First-principles data

Q: What does r²SCAN give for Nb$_3$RhN in Cmcm?
A: The ε$_2$ at 3 eV excluding the intraband (Drude) term is 18 and the ε$_2$ at 5 eV excluding the intraband (Drude) term is 12.